DFT results

Crystal; Symmetry; System; Functional; Remark; Result
Cu4 K1 S3; P4/mmm; (001) facet; the study of adsorption in HSE06 (starting from r²SCAN's structures); -; "ΔE_H* (HSE06) 0.13 eV; energy of adsorption of CH3 from the Heyd–Scuseria–Ernzerhof (HSE06) functional 1.30 eV; HSE06-calculated ΔE_H* − ΔE_CH3* -1.17 eV"
Cu1 Ge1 In1 S4; I-4; (110) facet; the study of adsorption in HSE06 (starting from r²SCAN+rVV10's structures); -; ΔE_H* (HSE06) 0.10 eV
Au1 In2 Pd1 Rh1; Amm2; (001) facet; the study of adsorption in HSE06 (starting from r²SCAN+rVV10's structures); -; ΔE_H* (HSE06) -0.40 eV
Ga1 Si1 Zr1; Cmcm; (010) facet; the study of adsorption in HSE06 (starting from r²SCAN's structures); -; ΔE_H* (HSE06) 0.06 eV
Ge1 Ta1; P4/nmm; (001) facet; the study of adsorption in HSE06 (starting from r²SCAN's structures); -; "ΔE_H* (HSE06) 0.07 eV; ΔE_Cl* (HSE06) -0.26 eV; E_ads(H) − E_ads(Cl) (HSE06) 0.32 eV"
C4 Ta1 Zr3; Cmmm; (201) facet; the study of adsorption in HSE06 (starting from r²SCAN's structures); -; ΔE_H* (HSE06) -0.35 eV
Cu3 Te2; P21/m; (001) facet; the study of adsorption in HSE06 (starting from r²SCAN's structures); -; "ΔE_H* (HSE06) 0.71 eV; energy of adsorption of CO from the Heyd–Scuseria–Ernzerhof (HSE06) functional -0.26 eV; HSE06-calculated ΔE_H* − ΔE_CO* 0.97 eV"
SrCa5Cd2O8; Cmmm; (101) surface; the study of adsorption in HSE06 (starting from r²SCAN's structures); -; ΔE_H* (HSE06) 0.35 eV
In1 Mo4 N2 Pd1; P2/m; (001) facet; the study of adsorption in HSE06 (starting from r²SCAN's structures); -; ΔE_H* (HSE06) -0.02 eV
C6 Mo2 Ti5 Zn2; R3m; (0001) facet; the study of adsorption in HSE06 (starting from r²SCAN's structures); on one of two sides that nearly tie; ΔE_H* (HSE06) -0.29 eV
AgScZr2Te6; P-31m; (0001) surface; the study of adsorption in HSE06 (starting from r²SCAN's structures); at this coverage; "ΔE_H* (HSE06) 1.13 eV; HSE06-calculated ΔE_H* − ΔE_CO* 1.70 eV"
Ni3In2Sb; P-3m1; (0001) surface; the study of adsorption in HSE06 (starting from r²SCAN's structures); -; "ΔE_H* (HSE06) -0.61 eV; ΔE_S* (HSE06) -1.03 eV; E_ads(H) − E_ads(S) (HSE06) 0.43 eV"